Cl5CuRbTl in C2/c, monoclinic by r2SCAN+rVV10 -> atomic volume 28.2 Å³/atom